thermal ALD of W on W(110) using WBr₅ and NH₃, doses: 10 Pa for 2 s then 100 Pa for 10 s, with 5 s purges by a mean-field microkinetic model on RPBE//rev-vdW-DF2 (worse than guessing on published processes) (remark: this model missed its lab check; saturation is unsure, as dense layers rebuild the surface; no growth of W; that may be false, as this functional puts deposition too far uphill) => net areal density of W atoms added per cycle at 100 °C 0.00 atoms/nm², net areal density of W atoms added per cycle at 200 °C 0.00 atoms/nm², net areal density of W atoms added per cycle at 300 °C -0.020 atoms/nm²